Simulation summary

We ran PET-MAD-S 1.6 (machine-learned potential) on CaTiMoO6 in P312 (+1% uniaxial strain along [0001]) and found that its E_strained − E_unstrained is 0.354 meV atom⁻¹ and its uniaxial stress (tension positive) is 0.882 GPa.
When MgAl2TiO6 (magnesium aluminum titanium oxide) in P4/mmm is calculated with MACE-MPA-0 (machine-learned potential) (remark: without LO-TO splitting), the maximum zone-center phonon frequency (no LO-TO splitting) is 856 cm^-1.
When Sr2HfNbO6 (strontium hafnium niobium oxide) in P4/mmm is calculated with SevenNet-l3i5 (machine-learned potential), the volume is 14.0 Å³ per atom.
When PbSi5C6 in P3m1 is calculated with PET-OMat-S (machine-learned potential), the G_Hill is 134.5 GPa, the isotropic Young's modulus in the Voigt–Reuss–Hill (VRH) scheme is 320.3 GPa, the second-order elastic constant C11 is 368.9 GPa, the second-order elastic constant C12 is 77.46 GPa, the second-order elastic constant C13 is 57.46 GPa and the second-order elastic constant C33 is 433.5 GPa.
We ran DFT-LDA on CuAu-ordered In0.5Ga0.5Sb and found that its compression modulus is 50 GPa.
When Rb3Ca2Cl7 (rubidium calcium chloride) in I4/mmm (-1% equibiaxial strain in (110)) is calculated with DFT (PBEsol), the reciprocal of the direction-averaged inverse hole effective mass is 2.084 m_e, the E_strained − E_unstrained is 0.853 meV atom⁻¹ and the average in-plane stress (σxx + σyy)/2 (tensile > 0) is -0.364 GPa.
We ran DFT (PBE) on Pd3PtSiGe3 in Pm (-2% equibiaxial strain in (001)) and found that its unit cell dimension a is 5.674 angstrom, its b lattice parameter is 3.531 angstrom, its lattice constant c is 6.386 angstrom, its density is 9.868 g/cm^3, its average distance from each atom to its closest neighbor is 2.487 angstrom and its d_min(Ge–first shell) is 2.510 angstrom.
We ran r2SCAN meta-GGA on PbSi5N8 in Pm (remark: doubtful: it includes the strain energy of another functional's geometry) and found that its E_f is -0.78 eV/atom.